shorted FeCAP made of (001)-oriented Pca21 Hf0.5Zr0.5O2 and W(110) electrodes, 8 cation planes thick, ordered alloy, bcc W strained to fit the film, abrupt single-domain model, polarization counted from cubic fluorite, with W in place of all the outermost cations and 1 O added for each outermost cation at its top interface, polarized away from the top interface, at the interface that the polarization points toward | r2SCAN+rVV10 (remark: not checked against measurements; the film became distorted at an interface) | film–electrode spacing, measured from the outermost cations to the first electrode plane 2.58 Å | out-of-plane buckling of the electrode's atomic layer adjacent to the film 0.34 Å | areal charge density σ of the nearer electrode half from Bader analysis 0.07 e/nm² | mean O Bader charge (outermost O sites of the film) -1.26 e | greatest out-of-plane protrusion of the film's O atoms past its interfacial cation layer 0.93 Å
a shorted capacitor of polar (Pca21) Hf0.5Zr0.5O2 (111) between Ru(0001) electrodes, 6 cation planes thick, ordered alloy, hcp Ru strained to fit the film, abrupt single-domain model, polarization counted from cubic fluorite, with 1/2 O removed and 1/2 N added for each outermost cation at its top interface, polarized away from the top interface, at the interface that the polarization points away from | r2SCAN+rVV10 (remark: not checked against measurements) | film–electrode spacing, measured from the outermost cations to the first electrode plane 2.75 Å | out-of-plane buckling of the electrode's atomic layer adjacent to the film 0.20 Å | areal charge density σ of the nearer electrode half from Bader analysis 2.18 e/nm² | mean N Bader charge (outermost N sites of the film) -1.30 e | mean O Bader charge (outermost O sites of the film) -1.28 e | greatest out-of-plane protrusion of the film's N atoms past its interfacial cation layer 1.46 Å